Computed values

Ag2Cu7 (I4/mmm) by HSE => N(E) within ~0.2 eV of E_F 0.232 states/eV per atom
Ti3MoGa2 (Cmmm), (1 0 0) slab, 8.5 Å thick by r²SCAN => N(E) within ~0.2 eV of E_F 0.953 states/eV per atom
TiNbMo (P3m1), (11-20) slab, 8.9 Å thick by PET-OMAD-S (machine-learned potential) => surface energy 2.30 J m⁻²
Ag3TaSe2Te2 (Cmm2), neutral Ta interstitial, 32-atom cell by EV93 => net magnetic moment of the simulation cell (spin only) 3.007 Bohr magnetons, highest spin magnetic moment among all atomic sites 1.059 Bohr magnetons
Fe2AlSi (P4/mmm) by MACE-MPA-0 (machine-learned potential) => frequency of the lowest Γ-point optical mode (negative values denote imaginary frequencies) 191.7 cm⁻¹
CaInN (P4/nmm) by GGA-PBEsol => average volume per atom 17.9 Å³/atom
HgZn4S2Te3 (R3m), (11-20) slab, 8.3 Å thick by LDA => VBM depth below vacuum 5.39 eV
Sr3AgIn, (001) film, approximately 11 Å in thickness, {110}-oriented in the parent tetragonal frame, gallium in place of the outermost indium by HSE => workfunction 2.87 eV
Pd8CuIn2, (100) film, about 13 Å thick (on the ordered crystal's own axes), with Ag for the outermost In by GGA-PBEsol => workfunction 4.78 eV
L12 TaRh3, (1 1 1) slab, 13.3 Å thick by GGA-PBEsol => surface energy 2.76 J m⁻²
Ba2CePtO6 (Fm-3m) by HSE => calculated width of the largest electronic gap close to E_F 3.271 eV, calculated E_gap (HOMO-LUMO) 3.271 eV
SrBiAs (Cmcm), neutral missing Sr atom (v_Sr), periodic cell with 30 atoms by vdW-DF3-opt1 (remark: doubtful) => N(E) within ~0.4 eV of E_F 0.405 states/eV per atom
Sc4SiS3 (I4/mmm), P on the S site (P_S) (site 1 of 2), 1 of 12 replaced by GGA-PBEsol => N(E) within ~0.4 eV of E_F 0.340 states/eV per atom
LaPdP (P63/mmc) by r²SCAN => lattice parameter a 4.280 Å, c-axis lattice parameter 7.994 Å, ρ 7.237 g/cm3, mean nearest-neighbor separation 2.707 Å, shortest nearest-neighbor distance 2.471 Å; vs measured: a = 4.269, c = 7.909 Å (Ni2In type)
1T-HfS2, Gd on the Hf site (Gd_Hf), 1 of 9 replaced by rVV10 (remark: doubtful) => net magnetic moment of the simulation cell (spin only) 6.891 Bohr magnetons, highest spin magnetic moment among all atomic sites 6.862 Bohr magnetons
Sc3BiTe2 (I4/mmm), (0 0 1) slab, 8.8 Å thick by HSE (remark: doubtful: it includes the strain energy of another functional's geometry) => surface energy 0.38 J m⁻²